With rev-vdW-DF2, we obtain for H loss from cyclo[CH(O)CHCHCHCH]* to the surface, giving cyclo[CCHCH(O)CHCH]* + H*, on Ru(10-11) (remark: this method missed its lab check) an activation barrier from the adsorbed reactant of 0.61 eV. Calculations on the band of the Si-O stretch of OH bonded to Si (the 2nd highest in wavenumber of 3 such; one mode per cell) at the reacting site after the step O-SiHCl2* + H2O → O-SiHCl(OH)* + HCl (earlier: SiHCl3 binds at O-H and loses Cl as HCl) on OH-terminated amorphous SiO<sub>2</sub> (4.1 OH nm⁻²) (supercell cross-section 1.5 nm²) with GGA-PBEsol (remark: not checked against measurements; one small patch, and a learned potential made the glass; the product may have lower forms; rough, from few k-points) yield an infrared intensity (per cell, summed over both in-plane directions) of 50 km/mol. Calculations on an isolated slab with 16 metal-atom layers built from bulk ferroelectric Pca21 HfO<sub>2</sub> in the (011) orientation (bulk polarization along c, pristine surfaces, named by the polarization of the unrelaxed slab) with r2SCAN+rVV10 (remark: not checked against measurements; the film left that phase as it relaxed, and what it became depends on the search; the phase may yet survive in DFT; a lower form may have been missed) yield a spacing between cation layers 7 and 8 (counted from the polarization's positive face) of 1.349 Å, a spacing between cation layers 8 and 9 (counted from the polarization's positive face) of 2.326 Å, a spacing between cation layers 9 and 10 (counted from the polarization's positive face) of 1.348 Å, a spacing between cation layers 10 and 11 (counted from the polarization's positive face) of 2.336 Å, a spacing between cation layers 11 and 12 (counted from the polarization's positive face) of 1.332 Å and a spacing between cation layers 12 and 13 (counted from the polarization's positive face) of 2.371 Å. With ωB97M-V with measured sublimation enthalpies and rev-vdW-DF2's formation energy of the solid, we obtain for the reaction Ta(N(CH3)2)5(g) + 2 SiH4(g) → TaSi2(s) + 5 HCN(g) + 9 H2(g) + 5 CH3(g) (remark: this method missed its lab check) a reaction enthalpy at 298 K of 15.20 eV. Calculations on substitutional silicon at the Hf site in the 180° polarization domain wall lying on (010) in Pca2_1 HfO<sub>2</sub> (defect of charge 0 at (0, 0, 0) in paraelectric parent coordinates, one per 53 Å² of wall, tetragonal pattern unreversed, polar layers unshifted, oxygen staying within its cation tetrahedron as the wall advances) with r2SCAN on r2SCAN+rVV10 geometries (remark: not checked against measurements) yield a barrier for the same area of wall without the defect of 0.282 eV. With rev-vdW-DF2//r2SCAN+rVV10, we obtain for the reaction HfCp2Me2 → Hf(C5H5)2Me* + Me* (HfCp2Me2 = bis(cyclopentadienyl)dimethylhafnium) at a full inhibitor layer of (dimethylamino)trimethylsilane (bound by SiMe3(NMe2) → SiC5H14N* + ½ H2; 2.0 per nm²) on bare (110) face of tungsten (simulation cell cross-section 1.48 nm²) (remark: not checked against measurements; a product has no bond to the surface, and might desorb; the inhibitors move aside, over an unknown barrier) a reaction energy (from the separated reactants to the adsorbed products) of 0.18 eV. Calculations on the cell's unreacted Si-H bonds (4, held in place) around the step O-H* + Hf(NEtMe)4 → O-Hf(NEtMe)3* + HNEtMe on (OH + H)/Si(100)-(2×1) with one pair on every dimer and all pairs oriented alike along the row (supercell cross-section 1.2 nm²) with PBEsol Born charges (remark: not checked against measurements; rough, from few k-points) yield a summed infrared intensity of their stretches (before the step, field normal to the surface) of 55 km/mol. Calculations on an In atom (bonded to 6 O at 2.07 to 2.57 Å) in a-InGaZnO<sub>4</sub> (low density, 4.75 g/cc) (sample 7, generated by quenching, no defect introduced) with LAK on r2SCAN geometries (remark: such values missed their lab check, which had only other elements; a learned potential made the glass) yield a quadrupole coupling C_Q of ¹¹⁵In of 236 MHz. Calculations on gaseous Ru(N(CH3)2)Cl3 with PBE0-D3(BJ)//ωB97X-D3(BJ) yield an energy of the triplet relative to the singlet of 22.6 kJ/mol. Calculations on an O atom (bonded to 3 In and 1 Zn; 3.59 Å from the defect) at interstitial H (charge +1; as a hydroxyl; nearest metals In at 2.5 Å, In at 2.6 Å, Zn at 2.8 Å, In at 3.1 Å and Ga at 3.3 Å) in amorphous indium gallium zinc oxide with an atomic ratio of In:Ga:Zn = 10:1:1 with HSE06 on r2SCAN geometries (remark: such values missed their lab check; a learned potential made the glass) yield a quadrupole coupling C_Q of ¹⁷O of 3.08 MHz. Calculations on bis(ethylcyclopentadienyl)ruthenium adsorbed on a full inhibitor layer of dichlorodimethylsilane (bound by SiMe2Cl2 + H* → SiC2H6Cl* + HCl; 2.6 per nm²), less one molecule per cell, on a-Si<sub>3</sub>N<sub>4</sub> slab terminated by NH<sub>2</sub> (4.3 nm⁻²) and NH (4.3 nm⁻²) (simulation cell cross-section 1.16 nm²) with HSE06-D3(BJ)//r2SCAN+rVV10 (remark: not checked against measurements; one patch of a glass that a learned potential made; the slab has a lower form) yield a molecular adsorption energy (negative if bound) of -1.01 eV. With GGA-PBEsol, we obtain for rutile TiO<sub>2</sub> with 1 Al_Ti and 1 H_i per 8-f.u. cell (most stable configuration considered, (110) epilayer with -2% biaxial strain, P1 symmetry, undistorted rutile axes ordered so that a ≤ b, one domain, fixed cell, 0 K) (remark: the same calculation in r2SCAN+rVV10 missed its lab check; the cell is polar, so this may be a frozen ferroelectric's response; r2SCAN+rVV10 missed a lab check of how strain shifts anatase's soft mode; undoped rutile TiO2 comes out much too soft) a polarization induced by 1 MV/cm (normal to the film, in the softer sense) of 6.59 μC/cm² and an energy density stored at 1 MV/cm (normal to the film, in the softer sense) of 3.61 J/cm³. With r2SCAN+rVV10, we obtain for a van der Waals stack of two oppositely oriented SnSe<sub>2</sub> monolayers in the AbC AcB arrangement (under -2% biaxial strain, stacking listed bottom to top, anions in uppercase) (remark: not checked against measurements) an interlayer spacing between the facing atomic planes of 3.161 Å, an electrostatic potential step (vacuum above minus below) of 11.3 mV, an interlayer shear mode of rigid layers of 15.1 cm-1, an interlayer breathing mode of rigid layers of 25.9 cm-1, a mean electrostatic potential at the upper layer's atoms minus the lower's of 14.0 mV and an electron transfer from the lower layer to the upper of -0.26 ×10¹² cm⁻². Calculations on polar orthorhombic (Pca21) Hf0.25Zr0.75O2 (stress-free, one quasi-random Zr24Hf8O64 cell, single domain, axis 1 the long one and 3 along the polarization as counted from fluorite) with r2SCAN+rVV10 (remark: not checked against measurements) yield a piezoelectric constant d33 of -2.5 pm/V, a piezoelectric constant d31 of -2.4 pm/V, a piezoelectric constant d32 of -2.7 pm/V, a piezoelectric constant d15 of -2.7 pm/V, a piezoelectric constant d24 of 7.8 pm/V and a piezoelectric constant d33,f of a clamped film (along c) of -4.15 pm/V. Calculations on the 180° polarization domain wall on the (010) plane of orthorhombic ZrO<sub>2</sub> (space group No. 29, Pca2_1) (ε<sub>biaxial</sub> = -1% in the plane perpendicular to the polar axis, tetragonal pattern preserved, polar layers in register) with r2SCAN+rVV10 yield a mean bond length of Zr (inside a domain) of 2.151 Å, a mean bond length of Zr (at the wall) of 2.228 Å and a mean bond length of Zr (at the moving wall's transition state) of 2.172 Å. Calculations on the point defect N<sub>O</sub> in zircon-type ZrSiO<sub>4</sub> (charge 0, spin 1/2, about Cs symmetry, nucleus: Zr with 7 O at 2.12 to 2.30 Å and 1 N at 2.19 Å, 2.19 Å from the atom with the most spin) with HSE yield a quadrupole coupling eQVzz/h of ⁹¹Zr of -27.9 MHz, a field-gradient asymmetry η of 0.81, a net spin on the atom (in its Voronoi cell) of -0.003 electrons, a net s spin on the atom (in its PAW sphere) of -0.003 electrons, a net p spin on the atom (in its PAW sphere) of -0.001 electrons and a net d spin on the atom (in its PAW sphere) of -0.005 electrons. With HSE06 + transition-state theory with r2SCAN prefactors, we obtain for H_i defect in amorphous Ga-Zn oxide, cation ratio Ga:Zn = 2:1 (mean over samples) (remark: a learned potential made the glass; the activation energy is too high, to judge by measurements) a log10 of the defect's diffusivity in cm²/s (charge +1, at 100 °C) of -17.9, a log10 of the defect's diffusivity in cm²/s (charge +1, at 200 °C) of -14.4, a log10 of the defect's diffusivity in cm²/s (charge +1, at 300 °C) of -12.2 and a log10 of the defect's diffusivity in cm²/s (charge +1, at 400 °C) of -10.6. With harmonic transition-state theory on rev-vdW-DF2, we obtain for the reaction Mo(CH2CHCH2)Cp(CO)2* + H* → MoCp(CO)2* + CH3CHCH2* on Mo(321) (remark: this method missed its lab check on barriers; the saddle is only one stage's, and another may be higher; a lower path, on which other bonds change too, may exist; the barrier may be far too high, as the path may not begin at the reactant's lowest pose; DFT didn't follow the whole path) a log10 of the forward rate constant in s⁻¹ (200 °C, per site at unit coverages) of -9.9, a log10 of the forward rate constant in s⁻¹ (300 °C, per site at unit coverages) of -5.8, a log10 of the forward rate constant in s⁻¹ (400 °C, per site at unit coverages) of -2.9 and a log10 of the backward rate constant in s⁻¹ (300 °C, per site at unit coverages) of -8.0. With B3LYP-D4/C-PCM, we obtain for the second transition state (TS2) in the mechanism by which HBr cleaves the Ga–N bond of Ga(OH)<sub>2</sub>(H<sub>2</sub>O)-NH<sub>2</sub> (a cluster representing GaN) in water (3 further explicit waters, etchant at 1 mol/L, its parts already together, a path on which the metal first binds the new group; at this point: Ga-N breaks) a Ga-N distance (bond to the leaving group) of 3.027 Å and a magnitude of the imaginary frequency of 144 cm-1. Calculations on Bi on In's site in bixbyite In2O3 in Ia-3 (on the In site with 6 O neighbours at a mean 2.19 Å, net spin 0 μB at charge +2 and 1 μB at charge +1, in a metastable form at charge +2) with DD-r2SCAN (remark: such values missed their lab check) yield a relaxation energy (charge +2, from the geometry of charge +1) of 1.05 eV, a Huang Rhys factor (charge +2, from the geometry of charge +1) of 19, an effective phonon energy (charge +2, along the +2/+1 configuration coordinate) of 54 meV and an effective phonon energy (charge +1, along the +2/+1 configuration coordinate) of 50 meV. Calculations on Mo on Sn's site in alpha-SnO in P4/nmm with HSE (remark: a charge may not be stable; this method missed its lab check) yield a highest stable charge of 1 e and a lowest stable charge of 0.00 e. With r2SCAN on HSE06 geometries, we obtain for Al on Si's site in 4H-SiC in P63mc (4H polytype, charge 0, spin 1/2, on the hexagonal site of Si, about C1 symmetry, nucleus: C with 3 Si at 1.85 to 1.86 Å and 1 Al at 2.01 Å, with the most spin) (remark: the cell is far too small for this state; sensitive to the k-mesh) a net spin on the atom (in its Voronoi cell) of 0.083 electrons. Calculations on BCl<sub>2</sub>⁺ formation from gas-phase BOCl<sub>2</sub> (e⁻ + BOCl<sub>2</sub> → BCl<sub>2</sub>⁺ + O + 2e⁻) with ωB97M-V//ωB97X-D3(BJ) (remark: not checked against measurements) yield a thermochemical threshold energy at 0 K of 13.12 eV. With r2SCAN-D4//ωB97X-D3(BJ), we obtain for gaseous NbCl5 (name: niobium pentachloride) (remark: not checked against measurements) a vertical ionization energy of 10.58 eV, an adiabatic ionization energy of 10.01 eV, a vertical electron affinity of 2.59 eV, an adiabatic electron affinity of 2.95 eV and an anion vertical detachment energy of 3.06 eV.